Calculated properties

| Formula | Case | Method | Remark | Si-Cl distance in the transition state (breaking bond) [Å] | Magnitude of the transition state's imaginary frequency (rigid slab) [cm-1] | Net Bader charge on the adsorbate in the transition state [e] | Zero-point correction to the forward barrier [eV] |
|---|---|---|---|---|---|---|---|
| splitting of surface-bound SiHCl3 into surface-bound SiHCl2 and one chlorine adatom on the Si termination of C54-TiSi2(111) precovered with CH3 at an areal density of 8.8 nm⁻² | 1.36 nm² cell | rev-vdW-DF2 | the surface itself rearranges; the layer rearranges into a higher form than its reference, and a lower one may exist; may include a further rebuilding of the surface; a lower path may have been missed | 2.47 | 61 | -0.52 | -0.05 |